compound  symmetry  system  theory  remark  result
Bi2PtSr  Cmmm  -  HISS  without LO-TO splitting  ω_max(Γ) 158 cm⁻¹
Y4HfZrN6  C2/m  -3.6% biaxial strain in the (001) plane  r2SCAN  -  minimum optical phonon frequency ω_min at the Γ point (imaginary modes negative) 132.2 cm⁻¹
MnKSe2  I-4m2  -  BEEF-vdW  -  net magnetic moment μ 1.00 μB/atom
Ag2MgGeS4  I-4  -  r2SCAN  without LO-TO splitting  ω_max(Γ) 375 cm⁻¹